monoclinic (P21/c) ZrO2 with Si on 3.12% of the cation sites and Sn on 3.12% of the cation sites, stress-free, one quasi-random Zr30SiSnO64 cell by r2SCAN+rVV10 => effective coordination number of Si 4.0, average bond length of Si 1.669 angstrom, effective coordination number of Zr 6.6, average bond length of Zr 2.136 angstrom, effective coordination number of Sn 6.0, average bond length of Sn 2.086 angstrom